With r2SCAN+rVV10, we obtain for the (21-30) surface of HgXe35 [P-6m2] a surface energy of 0.07 J/m².
With r2SCAN+rVV10, we obtain for Zr5TlB8Bi [P3m1] a density of 7.88 g/cm³ and a states at Fermi level of 0.134 per eV per atom.
With r²SCAN, we obtain for the (111) surface plane of Ni20InSn2B6 [Fm-3m] (no spin) a surface energy of 1.90 J/m².
With r2SCAN+U, we obtain for La7Cu16TaO32 [P2] a theoretical band gap of 0.00 eV.
Calculations on Mn7Pt24Bi [Pm-3m] with r²SCAN yield a density of 17.89 g/cm³, an energy above competing phases of 23 meV/atom, a cohesive energy of 5.48 eV/atom and a states at Fermi level of 0.75 per eV per atom.
With r²SCAN, we obtain for Zr2CSb2 [P-3m1] a shear modulus of 27 GPa and a Young's modulus of 69 GPa.
Calculations on SnGe2Si [Cmcm] with r²SCAN yield a volume of 24.9 Å³ per atom.
With r²SCAN, we obtain for Cs4Co2Mo2N7 [P-1] a volume of 20.9 Å³ per atom.
With r2SCAN+rVV10, we obtain for Na5VWSe8 [C2] a formation energy of -0.92 eV per atom.
With DD-r2SCANH with spin-orbit coupling, we obtain for Ba4Sr4Ca4H5F19 [P-42m] a theoretical band gap of 6.75 eV.
With HSE06, with the vacuum from r2SCAN+rVV10, we obtain for the (01-12) surface plane of ZnNiF6 [R-3] an electron affinity by HSE06 at the most stable face of 7.91 eV.
With r²SCAN, we obtain for Hf6InN [R-3] a bulk modulus of 131 GPa.